Simulation summary

A film with its surfaces parallel to the (100) planes of TaRuRhGe (about 8 Å thick) was studied in HSE06, where its computed VBM–CBM gap equals 0.0 eV. Within PBEsol, the hexagonal La2O3(10-11) surface (8.9 Å film) is found to have a computed VBM–CBM gap of 1.3 eV. In experiments on bulk La2O3 (P-3m1), the band gap is 5.5 eV. Within vdW-DF2, a film with its surfaces parallel to the (11-20) planes of IrB (about 14 Å thick) is found to have an E_vac − EF of 5.7 eV. Within r²SCAN, the CaPt2AlGe(100) surface [P4/nmm] (8.2 Å film) is found to have an average DOS within approximately ±0.2 eV of the Fermi level of 0.456 states/eV per atom. Within mBEEF, the HfCrFeAl(110) surface [F-43m] (6.5 Å film) (remark: doubtful) is found to have a total magnetic moment per atom of 1.1 μB per atom. A neutral selenium monovacancy (site 2 of 2) in Mo4SSe2Te5 [P3m1] (36-atom cell) was studied in HSE06 (remark: doubtful), where its total spin moment per cell equals 0.500 Bohr magnetons and its maximum site-projected spin moment equals 0.172 Bohr magnetons. A sheet of SnPtS2Se2 [Cm] (4 layers) was studied in PET-MAD-S 1.6+D3(BJ) (machine-learned potential), where its cleavage energy equals 0.4 J/m². A neutral fluorine monovacancy (site 3 of 3) in a sheet of MgSb2F8 (33-atom cell) was studied in HSE06, where its computed maximum gap around the Fermi energy equals 2.482 eV, its computed E_LUMO − E_HOMO equals 1.985 eV, its total spin moment per cell equals 1 Bohr magnetons and its maximum site-projected spin moment equals 0.119 Bohr magnetons.